Calculated properties

hybrid DFT (HSE06) gives the (001) surface of Ta5Nb6Pd in Immm (13.7 Å film) a work function φ of 4.63 eV.

HISS predicts that a (11-20)-oriented surface of SrHOI in P63mc (6.3 Å film) has a calculated minimum vertical band gap of 5.169 eV.

PET-OMat-S (machine-learned potential) gives a neutral H interstitial in CsMnVCl6 in P312 (27-atom cell, from the pure elements) a formation energy of 0.85 eV.

DFT (r2SCAN) gives InAlPAs in P2221 a Debye characteristic temperature from elastic data of 346.6 K.